- diamond cubic elemental silicon, Tc substitutional (Tc$_{\mathrm{Si}}$), charge +1, spin 1, about Td symmetry, nucleus: Si with 4 Si at 2.35 to 2.37 Å, 3.89 Å from the atom with the most spin, mean of 12 alike: DFT-HSE06 (remark: not fully relaxed; the isotropic part lacks core polarization) ²⁹Si isotropic hyperfine coupling constant -10.1 MHz, anisotropic ²⁹Si hyperfine constant b (A∥ = a + 2b) -1.27 MHz